Simulation summary

[mBEEF] Cu3Ni3S8 [R-3m]: density of states within about 0.4 eV of the Fermi level = 0.617 states/eV per atom